DFT results

r²SCAN+D3(BJ) run on Bi4SeS2 (R-3m, no. 166) finished: density of states within about 0.4 eV of the Fermi level = 0.176 states/eV per atom
PBEsol run on Sc2YO4 (Cmcm, no. 63), neutral Sc_Y defect, 42-atom cell finished: density of states within about 0.4 eV of the Fermi level = 0.263 states/eV per atom
rVV10 run on Ge3Sb2SeTe5 (Cm), neutral Cu interstitial, 33-atom cell finished: density of states within about 0.4 eV of the Fermi level = 0.383 states/eV per atom
AM05 run on Pb2RuSrO6 (P21/c, no. 14) finished: density of states within about 0.4 eV of the Fermi level = 0.412 states/eV per atom, spin polarisation near the Fermi level = 9.09 %, largest spin moment on one atom = 1.020 μB
SCAN run on AlTa3Nb2 (R-3m, no. 166) finished: density of states within about 0.4 eV of the Fermi level = 0.891 states/eV per atom
PBEsol run on RhMnAs (P63mc, no. 186), neutral Mn_Rh defect, 36-atom cell (remark: doubtful) finished: density of states within about 0.4 eV of the Fermi level = 0.549 states/eV per atom, spin polarisation near the Fermi level = -5.18 %, net spin moment of the cell = 39.18 μB, largest spin moment on one atom = 3.462 μB
PBEsol run on Fe5Co6Si (Immm) finished: density of states within about 0.4 eV of the Fermi level = 0.856 states/eV per atom, spin polarisation near the Fermi level = -55.15 %, shear modulus (Hill average) = 90.83 GPa, Young's modulus (Hill average) = 238.9 GPa, largest spin moment on one atom = 2.762 μB, Poisson's ratio (Hill average) = 0.315
HISS run on Ga2Ti2Hf (P4/mbm, no. 127), Hg_Ga defect, 12.5% Hg (remark: doubtful: the cells may differ in a second way, such as a distortion that only some of them made, so their differences needn't come from the stated change) finished: density of states within about 0.4 eV of the Fermi level = 0.619 states/eV per atom
LDA run on 4Hb-tantalum disulphide, Ni_Ta defect (site 1 of 2), 25% Ni finished: density of states within about 0.4 eV of the Fermi level = 0.500 states/eV per atom, net spin moment of the cell = 0.000 μB, largest spin moment on one atom = 0.000 μB
PBEsol run on cobalt monosilicide (C2/m, no. 12) finished: density of states within about 0.4 eV of the Fermi level = 0.563 states/eV per atom
LDA run on SnCoMg (P4/nmm, no. 129) finished: density of states within about 0.4 eV of the Fermi level = 0.696 states/eV per atom, largest spin moment on one atom = 0.000 μB
r2SCAN run on perovskite strontium ferrate(IV), neutral V_Sr defect, 35-atom cell finished: density of states within about 0.4 eV of the Fermi level = 0.221 states/eV per atom, spin polarisation near the Fermi level = -11.10 %, net spin moment of the cell = 26.31 μB, largest spin moment on one atom = 3.264 μB